Simulation summary

hafnium silicate [I4<sub>1</sub>/amd], Al-P pair (Al<sub>Si</sub>–P<sub>Si</sub>), charge -1, spin 1/2, about C1 symmetry, nucleus: O with 1 P at 1.69 Å and 2 Hf at 2.11 to 2.17 Å, 1.69 Å from the atom with the most spin; HSE06 (remark: this charge is never the stable one); p-projected spin magnetization within the atom's PAW sphere: 0.124 electrons
cubic indium oxide, Te-for-O substitution (Te<sub>O</sub>), charge +1, spin 1/2, about C1 symmetry, nucleus: O with 4 In at 2.17 to 2.26 Å, 3.51 Å from the atom with the most spin; HSE06 (remark: this charge is never the stable one); p-projected spin magnetization within the atom's PAW sphere: 0.027 electrons
h-boron nitride, C-Si pair (C<sub>B</sub>–Si<sub>B</sub>), at the measured lattice, charge +1, spin 1/2, about C1 symmetry, nucleus: N with 2 B at 1.41 to 1.44 Å and 1 Si at 1.68 Å, 1.68 Å from the atom with the most spin; HSE06; p-projected spin magnetization within the atom's PAW sphere: 0.043 electrons
cubic Y2O3 [Ia-3], Si on Y's site next to Zr on Y's site, charge +1, spin 1/2, on the Y site with 6 O at a mean 2.28 Å and the Y site with 6 O at a mean 2.28 Å, about C1 symmetry, nucleus: O with 4 Y at 2.24 to 2.31 Å, 4.25 Å from the atom with the most spin; HSE06 (remark: this charge is never the stable one); p-projected spin magnetization within the atom's PAW sphere: 0.009 electrons
monoclinic ZrO2 [P21/c], vanadium (V, which isn't a vacancy) on Zr's site, charge 0, spin 1/2, about C1 symmetry, nucleus: O with 3 Zr at 2.07 to 2.17 Å, 2.69 Å from the atom with the most spin; HSE06; p-projected spin magnetization within the atom's PAW sphere: 0.004 electrons
alpha-quartz silica [P3<sub>2</sub>21], Ga-Mg pair (Ga<sub>Si</sub>–Mg<sub>Si</sub>), charge 0, spin 1/2, about C1 symmetry, nucleus: O with 1 O at 1.33 Å and 1 Si at 1.72 Å, 1.33 Å from the atom with the most spin; HSE06; p-projected spin magnetization within the atom's PAW sphere: 0.258 electrons
ordered Hf<sub>0.5</sub>Zr<sub>0.5</sub>O<sub>2</sub> [Pc], Co-for-Hf substitution (Co<sub>Hf</sub>), polar orthorhombic phase, Hf and Zr in alternate (001) planes, charge 0, spin 5/2, about C1 symmetry, nucleus: O with 1 Co at 2.05 Å, 2 Zr at 2.13 to 2.25 Å and 1 Hf at 2.26 Å, 2.05 Å from the atom with the most spin; HSE06 (remark: a lower, rearranged state exists); p-projected spin magnetization within the atom's PAW sphere: 0.117 electrons
o-hafnium oxide [Pca2<sub>1</sub>], In-for-Hf substitution (In<sub>Hf</sub>), charge -2, spin 1/2, about C1 symmetry, nucleus: O with 3 Hf at 2.05 to 2.14 Å, 2.55 Å from the atom with the most spin; HSE06 (remark: this charge is never the stable one; the electron may be partly the host's own); p-projected spin magnetization within the atom's PAW sphere: 0.017 electrons
α-alumina, Au-for-Al substitution (Au<sub>Al</sub>), charge 0, spin 1, about C3 symmetry, nucleus: O with 3 Al at 1.84 to 2.00 Å and 1 Au at 2.16 Å, 2.16 Å from the atom with the most spin, mean of 3 alike; HSE06; p-projected spin magnetization within the atom's PAW sphere: 0.147 electrons
wurtzite aluminum nitride [P6<sub>3</sub>mc], Zn-Zr pair (Zn<sub>Al</sub>–Zr<sub>Al</sub>), charge +1, spin 1/2, about Cs symmetry, nucleus: N with 4 Al at 1.89 Å, 2.92 Å from the atom with the most spin, mean of 2 alike; HSE06; p-projected spin magnetization within the atom's PAW sphere: 0.034 electrons
rutile TiO2 [P42/mnm], Al on Ti's site next to F on O's site, charge +1, spin 1/2, about C1 symmetry, nucleus: Ti with 6 O at 1.86 to 2.16 Å, 2.16 Å from the atom with the most spin; HSE06; p-projected spin magnetization within the atom's PAW sphere: -0.003 electrons; d-projected spin magnetization within the atom's PAW sphere: -0.017 electrons
MgO [Fm-3m], B on Mg's site next to Na on Mg's site, charge +1, spin 1/2, about C1 symmetry, nucleus: O with 5 Mg at 2.02 to 2.06 Å, 3.14 Å from the atom with the most spin; HSE06; p-projected spin magnetization within the atom's PAW sphere: 0.019 electrons
β-gallium oxide, Be-Fe pair (Be<sub>Ga</sub>–Fe<sub>Ga</sub>), charge -1, spin 5/2, on the Ga site with 4 O at a mean 1.84 Å and the Ga site with 6 O at a mean 2.00 Å, about C1 symmetry, nucleus: O with 1 Be at 1.69 Å, 1 Fe at 1.91 Å and 1 Ga at 1.93 Å, 1.91 Å from the atom with the most spin; HSE06; p-projected spin magnetization within the atom's PAW sphere: 0.163 electrons
rutile SnO2 [P42/mnm], Y on Sn's site, charge 0, spin 1/2, about Cs symmetry, nucleus: O with 2 Sn at 2.14 to 2.15 Å and 1 Y at 2.38 Å, with the most spin; HSE06; p-projected spin magnetization within the atom's PAW sphere: 0.696 electrons
rutile germanium dioxide [P4<sub>2</sub>/mnm], Si-vacancy pair (Si<sub>Ge</sub>–V<sub>Ge</sub>), charge -3, spin 1/2, about C1 symmetry, nucleus: O with 1 Si at 1.80 Å and 2 Ge at 1.90 to 1.96 Å, 2.32 Å from the atom with the most spin; HSE06; p-projected spin magnetization within the atom's PAW sphere: 0.102 electrons